Calculated properties

Formula	Symmetry	Functional	Mean Bader basin volume V_Bader of Nb [Å3]	Mean Bader basin volume V_Bader of V [Å3]	Mean Bader basin volume V_Bader of Mn [Å3]
Nb3VMn8	P1	r2SCAN meta-GGA	16.4	12.8	14.0